Ta3Mo5 (Im-3m) by DFT (r2SCAN) => formation energy -0.17 eV/atom